Q: What does r²SCAN give for hafnium incorporated on the aluminum sublattice (HfAl) in Al3InP4 (P-43m) (ordered phase of the alloy)?
A: The nearest-neighbour Hf–P distance, charge state 0 is 2.52 angstrom and the displacement of Hf from the lattice site in charge state 0 is 0.01 angstrom.